First-principles data

According to r²SCAN molecular dynamics, the recoil ejection of Si from the surface of bare Si0.5Ge0.5(100), with buckled dimers (p(2×2)) (kick along the outward normal to the Si atom, which has 2 Si-Ge and 1 Si-Si bonds to the surface and lies 0.90 Å below the highest atom, 1.22 nm² cell at 0 K, one trajectory after a recoil of 6.718 eV) has a spin moment inside the atomic spheres of the silicon at 8.03 fs of 0.00 Bohr magnetons, a spin moment inside the atomic spheres of the silicon at 16.8 fs of 0.23 Bohr magnetons, a spin moment inside the atomic spheres of the silicon at 24.73 fs of 0.03 Bohr magnetons, a spin moment inside the atomic spheres of the silicon at 35.13 fs of 0.04 Bohr magnetons, a spin moment inside the atomic spheres of the silicon at 47.83 fs of 0.02 Bohr magnetons and a spin moment inside the atomic spheres of the silicon at 65.32 fs of 0.46 Bohr magnetons.